Computed values

ordered InAs<sub>0.8</sub>Sb<sub>0.2</sub> (space group I-4) by PET-OMat-S (machine-learned potential) -> E<sub>f</sub> -0.20 eV atom⁻¹
ordered Hg<sub>0.5</sub>Cd<sub>0.5</sub>S<sub>0.5</sub>Se<sub>0.5</sub> (space group R3m) by PBEsol -> E<sub>f</sub> -0.39 eV atom⁻¹